{"compound": "Sn5Se4Te", "space_group": "I4/mmm", "method": "DFT (LDA)", "remark": "doubtful: it includes the strain energy of another functional's geometry", "E_f [eV/atom]": -0.4}
{"compound": "C14N2H6TeSe", "space_group": "P1", "method": "DFT (LDA)", "remark": "doubtful: it includes the strain energy of another functional's geometry", "E_f [eV/atom]": 0.1}
{"compound": "manganese boride (Mn₅B₂)", "space_group": "C2/c", "method": "DFT-PBEsol", "aggregate compressional wave velocity VP [km s⁻¹]": 7.398, "vt (polycrystal) [km s⁻¹]": 3.837, "Debye temperature from elastic constants [K]": 612.7}
{"compound": "intermetallic Ti₄MnPd₃", "space_group": "P4/mmm", "method": "DFT-PBEsol", "average volume per atom [Å^3/atom]": 14}